Computed values

[r2SCAN+rVV10] K3 O1 Sb1 (001) surface in #2: VBM depth below vacuum = 2.24 eV
[r2SCAN+U] Ni7Ga2O10 in Cm: bulk modulus B0 = 200 GPa
[r²SCAN] Mn11 Pd21 (001) surface in #123: surface energy = 1.70 J m⁻²
[r²SCAN] Al2 As4 Ge1 Mg1 in #121: electronic contribution to the dielectric constant from r2SCAN = 9.14